First-principles data

low-cristobalite SiO$_2$(101) with 4.9 single silanol groups per square nanometre, reaction O-Ni(acac)* + H2O → O-Ni(OH)* + Hacac (co-reactant's ligand exchange; following O-H* + Ni(acac)2 → O-Ni(acac)* + Hacac; the grafted Ni is bonded to one O and one OH of the surface), 1.63 nm² cell | ωB97M-V//r2SCAN+rVV10 (remark: r2SCAN+rVV10 missed its lab check on barriers; the saddle may be that of another motion) | barrier height referenced to the adsorbed state 1.79 eV | E$_{TS}$ − E(separated reactants) 0.92 eV | reverse activation energy from the adsorbed products 0.25 eV | energetic span of the reaction path, desorption included (largest rise from any state to a later one) 2.53 eV
unmodified ($\bar{1}$11) face of monoclinic-phase HfO$_2$, ligand transfer O* + TaF5 → O-TaF4* + F*, which hands F to a top Hf atom (originally bonded to 6 O), 1.31 nm² cell | HSE06-D3(BJ)//r2SCAN+rVV10 (remark: not checked against measurements; a higher saddle may lie on the way) | E(TS) − E(adsorbed state) 0.69 eV | E$_{TS}$ − E$_{separated}$ reactants -2.88 eV | E$_a$,rev 0.49 eV
Si$_{0.5}$Ge$_{0.5}$(100) (2×1) reconstruction with one Cl on each atom of the dimers, etch step (*Si)SiCl3 + H(g) → *Si• + SiHCl3(g) (H• breaking the last Si-Si back bond; once the site has reacted with 2 Cl2), at a site where one Si atom starts bonded to Cl at 2.05, Cl at 2.06, Cl at 2.06, Si at 2.46 Å, 1.22 nm² cell | HSE06-D3(BJ)//r2SCAN+rVV10 (remark: this method missed its lab check on barriers; includes the strain of a crowded layer; one random arrangement of the alloy; semilocal DFT tends to lower or remove radicals' barriers; the saddle covers only part of the step) | E(TS) − E(adsorbed state) 0.37 eV | E$_{TS}$ − E$_{separated}$ reactants 0.34 eV | reverse activation energy from the adsorbed products 3.73 eV | effective barrier including desorption, defined as the largest rise from any state to a later state 0.39 eV
otherwise clean (110)-oriented InAs surface, reaction AsH2* → AsH* + H* (decomposition of an adsorbed fragment; the group's H moves to a surface As atom that is three or more bonds from its site) at two bonded surface atoms (In-AsH2 and As-H), 1.57 nm² cell | rev-vdW-DF2//r2SCAN+rVV10 (remark: r2SCAN+rVV10 missed its lab check on barriers; a higher saddle may lie on the way; the surface rearranged as it relaxed) | activation barrier 1.09 eV | reverse reaction barrier 0.30 eV
Si(111), with one Cl on each top Si atom, etch step F(g) → F (on the site's own Si), with none of the surface's bonds parted (the first reaction of F• near the Si-Si back bond of (*Si)3SiCl), 1.15 nm² cell | r2SCAN+rVV10 (remark: this method missed its lab check on barriers; another bond may react more easily; its electronic state is in doubt; semilocal DFT tends to lower or remove radicals' barriers; the etchant has already bound at the start; the saddle may be that of another motion) | energy barrier from the start of the reaction path 0.39 eV | E$_{TS}$ − E$_{separated}$ reactants -2.58 eV
amorphous Si3N4 with 4.3 F and 4.3 NH per nm², etch step (*N)SiF3 + Cl(g) → *N• + SiClF3(g) (Cl• breaking the last Si-N back bond, from the Si side; once the site has reacted with 2 HF), at a site where one Si atom starts bonded to F at 1.57, F at 1.58, F at 1.58, N at 1.67 Å, 1.16 nm² cell | RPBE//r2SCAN+rVV10 (remark: r2SCAN+rVV10 missed its lab check on barriers; a higher saddle may lie on the way; its edge-sharing tetrahedra may be unusually reactive; one patch of a glass that a learned potential made; one site of one small amorphous model; semilocal DFT tends to lower or remove radicals' barriers; the surface is metastable, as it has a lower form) | E(TS) − E(adsorbed state) 0.70 eV | effective barrier including desorption, defined as the largest rise from any state to a later state 0.70 eV
(111)-oriented germanium in which every top surface atom carries one Br atom, etch step Br2(g) → Br (on a further Br) + Br (on the site's neighbour Br and a further Br), with none of the surface's bonds parted (the first reaction of Br2 near the Ge-Ge back bond of (*Ge)3GeBr), 1.25 nm² cell | HSE06-D3(BJ)//r2SCAN+rVV10 with a ωB97M-V cluster correction (remark: r2SCAN+rVV10 missed its lab check on barriers; a lower path may exist; another bond may react more easily) | E$_{act}$ (adsorbed reactants → TS) 2.94 eV | energy of the transition state with respect to the infinitely separated reactants 2.74 eV | activation energy of the reverse reaction 0.25 eV | overall barrier height (largest energy of any state relative to any preceding state) 2.94 eV
surface-fluorinated α-Al$_2$O$_3$(0001), 15.3 F nm⁻², ligand transfer F* + In(CH3)3 → CH3* + InF(CH3)2, which hands CH3 to a top Al atom (originally bonded to 3 O and 3 F), 1.37 nm² cell | ωB97M-V//r2SCAN+rVV10 (remark: r2SCAN+rVV10 missed its lab check on barriers) | E(TS) − E(adsorbed state) 1.35 eV | E$_{TS}$ − E$_{separated}$ reactants 0.89 eV | reverse activation energy from the adsorbed products 0.63 eV | effective barrier including desorption, defined as the largest rise from any state to a later state 2.12 eV